Calculated properties

HfGeO4 (Cmmm) was studied in PBE (remark: doubtful), where its mean bond length between the Hf site and its 6 nearest neighbours equals 2.074 Å.